Q: What does HSE06 hybrid DFT give for BaBAsS$_{4}$ (0 0 1) (space group No. 62) (Ba termination above 2 S, from the bulk band edges)?
A: The IP is 5.34 eV.

Task: estimate the HSE06 hybrid DFT result for SrGeO$_{3}$ (1 0 0) (space group No. 221) (a half-occupied layer of SrO termination above GeO$_{2}$, from the bulk band edges).
Answer: IP 6.07 eV

Q: What does r2SCAN+rVV10 give for Cs$_{2}$WS$_{4}$ (1 0 1) (space group No. 62) (Cs termination above 2 S and S, from the bulk band edges)?
A: The IP is 5.23 eV.

Q: What does r2SCAN+U give for Dy$_{2}$Co(SO$_{4}$)$_{2}$(TeO$_{3}$)$_{2}$ (0 1 0) (space group No. 2) (O termination above O and OTe, from the bulk band edges) (remark: 4f levels left out)?
A: The IP is 6.99 eV.

Task: estimate the HSE06 hybrid DFT result for the (111) surface of ScRhTe (space group F-43m) (ending in Sc over Rh, from the bulk band edges).
Answer: IP 3.46 eV

Q: What does HSE06 hybrid DFT give for NiGa$_{2}$SnO$_{6}$ (11$\bar{2}$0) (space group No. 146) (O termination above O, O and NiGa$_{2}$Sn, from the bulk band edges)?
A: The IP is 8.45 eV.

Q: What does HSE06 hybrid DFT give for the (100) surface of SrAl2O4 (space group P21) (ending in O over 2 O, from the bulk band edges)?
A: The IP is 7.37 eV.

Task: estimate the HSE06 hybrid DFT result for the (1 0 0) surface plane of BaBiO(BO$_{3}$) (space group No. 62) (BiO$_{3}$B termination above O, from the bulk band edges).
Answer: IP 7.21 eV

Q: What does HSE06 hybrid DFT give for K$_{4}$Ru$_{2}$OCl$_{10}$ (0 0 1) (space group No. 139) (a half-occupied layer of K termination above Cl, from the bulk band edges)?
A: The IP is 6.11 eV.

Task: estimate the r2SCAN+rVV10 result for the (01-18) surface of ZnInAsTe (space group R3m) (ending in ZnTe over InAs, from the bulk band edges).
Answer: IP 5.38 eV

Task: estimate the HSE06 hybrid DFT result for MgZn$_{2}$S$_{3}$ (0 1 0) (space group No. 36) (MgZn$_{2}$S$_{3}$ termination above MgZn$_{2}$S$_{3}$, from the bulk band edges).
Answer: IP 6.93 eV

Task: estimate the r2SCAN meta-GGA result for the (100) surface of Al2GeO5 (space group Cmcm) (ending in Al2GeO5 over Al2GeO5, from the bulk band edges).
Answer: IP 7.25 eV

Q: What does HSE06 hybrid DFT give for Cs$_{2}$SiAs$_{2}$ (1 3 0) (space group No. 72) (Cs termination above As and CsAs, from the bulk band edges)?
A: The IP is 2.05 eV.

Q: What does r2SCAN meta-GGA give for SrSn(PO$_{4}$)$_{2}$ (3 1 1) (space group No. 15) (a half-occupied layer of O termination above a half-occupied layer of O and O, from the bulk band edges)?
A: The IP is 8.26 eV.

Q: What does HSE06 hybrid DFT give for the (210) surface of RhSbS (space group P213) (ending in 2 Sb over 2 Rh, from the bulk band edges)?
A: The IP is 5.49 eV.

Q: What does r2SCAN+rVV10 give for C$_{7}$H$_{5}$LaO$_{7}$S (1 0 0) (space group No. 2) (H (out of 4 H) termination above H, O, O, O, C, 3 H (out of 4 H) and LaO, from the bulk band edges)?
A: The IP is 6.40 eV.